Calculated properties

* PtSeTe [P3m1, No. 156], under 0.5 GPa: vdW-DF2 (remark: doubtful: it relaxed to a cell whose proportions differ from the given one's by over 8%) lowest optical phonon frequency at Γ (imaginary shown as negative) 105.1 1/cm